Simulation summary

Calculations on Zr4CuN2 [Cmcm] with r2SCAN yield a ⟨V_Bader⟩(Zr) of 14.8 Å3, a ⟨V_Bader⟩(Cu) of 22.1 Å3 and a ⟨V_Bader⟩(N) of 12.9 Å3.